tetragonal CmMnSbO [#129] by r2SCAN => atomic volume 20.3 Å³ per atom
monoclinic CCa$_2$Fe$_2$Si$_2$ [#12] by r2SCAN => atomic volume 16.0 Å³ per atom
orthorhombic AlCa [#57] by r2SCAN => atomic volume 25.9 Å³ per atom
orthorhombic AuCs$_4$H$_3$ [#47] by r2SCAN+rVV10 => atomic volume 35.7 Å³ per atom
CsNa2TcO4 [I-42m] by r2SCAN => atomic volume 17.6 Å³ per atom
monoclinic IrO$_9$P$_3$ [#9] by r2SCAN => atomic volume 12.3 Å³ per atom
La2Ag3In [Fmmm] by r2SCAN => atomic volume 25.3 Å³ per atom
monoclinic Na$_2$PmS$_4$Y [#10] by r2SCAN => atomic volume 23.4 Å³ per atom
312 MAX phase C$_2$SnZr$_3$ by r2SCAN => atomic volume 16.4 Å³ per atom
orthorhombic AgRh$_5$Sc$_6$ [#71] by r2SCAN => atomic volume 17.1 Å³ per atom
orthorhombic La$_6$Mg$_5$Sc [#65] by r2SCAN => atomic volume 31.5 Å³ per atom
tetragonal MgNbNi$_2$ [#123] by r2SCAN => atomic volume 13.8 Å³ per atom